mBJ gives In2Al8P5Sb5 in Cm (uniaxial [010] strain of +4.5%) a CBM effective mass of 0.50 m_e. DFT (PBE) predicts that rock-salt MoN has a mass density of 8.951 g/cm^3, an avg. NN distance rNN of 2.169 angstrom, a unit cell dimension a of 4.337 angstrom and a shortest distance between molybdenum and a neighbouring atom of 2.169 angstrom. Experiment gives MoN (B1 (rock-salt), Fm-3m) a = 4.21 Å (polycrystalline sputtered film, stoichiometric, X-ray diffraction). Experiment gives MoN (hexagonal) a density of 9.18 g/cm³ (theoretical (full) density).